Calculated properties

Crystal, Space group, System, Method, Remark, Result
Ga₆P₄AsSb, "P3m1, No. 156", "neutral phosphorus monovacancy (site 4 of 4), 36-atom supercell", HSE, "doubtful: the moment doesn't fit the electron count, so bands are partly filled on this k-mesh", calculated E_LUMO − E_HOMO 0.000 eV; total magnetic moment per cell 1.992 μB; largest single-site spin moment (m_max) 0.154 μB
Pb2Sn8Se5Te5, P1, "neutral Pb vacancy (next to 6 Se), 40-atom cell", r2SCAN+rVV10, -, calculated E_LUMO − E_HOMO 0.000 eV
ordered HgSe₀.₂Te₀.₈, "Cm, No. 8", "cadmium at the mercury position (site 5 of 5), on 1 of 15 sublattice sites", HSE, -, calculated E_LUMO − E_HOMO 0.083 eV
MoSTe, "P6̄m2, No. 187", "bismuth at the tellurium position, on 1 of 8 sublattice sites", r2SCAN+D3(BJ), -, calculated E_LUMO − E_HOMO 0.000 eV
CsKCd₂Sb₂, "P3̄m1, No. 164", -, AM05, -, calculated E_LUMO − E_HOMO 0.062 eV
monoclinic Ba₂CoSi₂O₇, -, "neutral interstitial hydrogen, 24-atom supercell", GGA-PBEsol, -, calculated E_LUMO − E_HOMO 0.000 eV
Y₃RuI₃, "P2₁/m, No. 11", "tantalum at the yttrium position (12-fold site), on 1 of 12 sublattice sites", HSE, "doubtful: the moment doesn't fit the electron count, so bands are partly filled on this k-mesh", calculated E_LUMO − E_HOMO 0.000 eV; total magnetic moment per cell 1 μB; largest single-site spin moment (m_max) 0.721 μB
ZrTe, -, "neutral zirconium-on-tellurium antisite defect in a sheet, 36-atom supercell", HSE12s, doubtful, calculated E_LUMO − E_HOMO 0.061 eV; total magnetic moment per cell 2 μB
rhombohedral Bi₂Se₃, -, "chlorine at the selenium position (6-fold site), on 1 of 21 sublattice sites", PBEsol+D3(BJ), -, calculated E_LUMO − E_HOMO 0.000 eV
Ga2Al2AsSb3, Cm, "neutral Sb vacancy (site 3 of 6), 48-atom cell", optPBE-vdW, -, calculated E_LUMO − E_HOMO 0.000 eV
two-layer pseudowollastonite (CaSiO₃), -, "silver at the calcium position (site 2 of 2), on 1 of 6 sublattice sites", r2SCAN0, -, calculated E_LUMO − E_HOMO 3.630 eV; total magnetic moment per cell 1 μB; largest single-site spin moment (m_max) 0.613 μB
AgHg₂GaSe₄, "I4̄2m, No. 121", "thallium at the mercury position, on 1 of 8 sublattice sites", revTPSS, -, calculated E_LUMO − E_HOMO 0.000 eV
NaZr2VF11, C2/m, -, LC-ωPBE, -, calculated E_LUMO − E_HOMO 9.030 eV; largest single-site spin moment (m_max) 2.440 μB
Ba₂V₃O₉, "P2₁, No. 4", "niobium at the vanadium position (site 3 of 3), on 1 of 6 sublattice sites", GGA-PBEsol, -, calculated E_LUMO − E_HOMO 0.000 eV
CsInBr3, R-3, "Ge substituting for In (site 1 of 2), 1 in 6", HISS, -, calculated E_LUMO − E_HOMO 0.000 eV; largest single-site spin moment (m_max) 0.169 μB
Sc₄Rh₅In, "P4/mmm, No. 123", -, HSE, -, calculated E_LUMO − E_HOMO 0.000 eV
chalcopyrite CdSnAs2, I-42d, -, N12, -, calculated E_LUMO − E_HOMO 0.000 eV
SrCuNiF₆, "C2, No. 5", "neutral fluorine self-interstitial, 27-atom supercell", LDA+U, -, calculated E_LUMO − E_HOMO 0.182 eV
In₂GaBAs₄, "Pm, No. 6", "tellurium at the arsenic position (site 7 of 8), on 1 of 16 sublattice sites", HSE, -, calculated E_LUMO − E_HOMO 0.000 eV
Ag₂In₂Se₃Te, "C2, No. 5", "phosphorus at the tellurium position, on 1 of 4 sublattice sites", GGA-PBEsol, -, calculated E_LUMO − E_HOMO 0.000 eV
HfTi₂Zn₃, "P4/mmm, No. 123", "neutral zinc monovacancy (next to 8 Ti and 6 Zn), 24-atom supercell", HSE, -, calculated E_LUMO − E_HOMO 0.000 eV
ZrTi3Se8, -, "neutral Zr-on-Ti antisite in a sheet, 36-atom cell", HSE, -, calculated E_LUMO − E_HOMO 0.397 eV
wurtzite InAs, "P6₃mc, No. 186", "silicon at the arsenic position, Si doping level: 12.5%", vdW-DF3-opt2, -, calculated E_LUMO − E_HOMO 0.000 eV
Bi4Si3O12, I-43d, "Co substituting for Bi, 1 in 8", HSE, -, calculated E_LUMO − E_HOMO 2.493 eV; total magnetic moment per cell 4 μB; largest single-site spin moment (m_max) 3.010 μB
CsRbCd2P2, P-3m1, "C substituting for P, 1 in 8", MS1, -, calculated E_LUMO − E_HOMO 0.000 eV
H₄CdCN₂OCl₂, "P1̄, No. 2", "phosphorus at the oxygen position, on 1 of 4 sublattice sites", revM06, -, calculated E_LUMO − E_HOMO 3.680 eV; total magnetic moment per cell 1 μB; largest single-site spin moment (m_max) 0.374 μB
Ag2MnF6, C2/m, "Hg substituting for Ag, 1 in 6", DD-r2SCANH, -, calculated E_LUMO − E_HOMO 2.348 eV; total magnetic moment per cell 10 μB; largest single-site spin moment (m_max) 3.467 μB
Cs2MnCl6, Fm-3m, -, DSH, -, calculated E_LUMO − E_HOMO 3.238 eV; largest single-site spin moment (m_max) 3.903 μB
In₃N₂P, "Cc, No. 9", -, rMS-RPBEl, -, calculated E_LUMO − E_HOMO 0.000 eV
stannite Cu₂HgSnSe₄, -, "cadmium at the copper position, on 1 of 8 sublattice sites", HSE, -, calculated E_LUMO − E_HOMO 0.000 eV
BaSb, "P6̄2m, No. 189", "lanthanum at the barium position (site 2 of 2), on 1 of 18 sublattice sites", SG4, -, calculated E_LUMO − E_HOMO 0.000 eV
TiPdSi, "Pnma, No. 62", "bismuth at the titanium position, on 1 of 8 sublattice sites", DFT-LDA, -, calculated E_LUMO − E_HOMO 0.000 eV